Calculated properties

MACE-MPA-0 (machine-learned potential) gives Li5F3Cl2 (R-3m) (at 3 GPa) an atomic volume of 11 Å³/atom.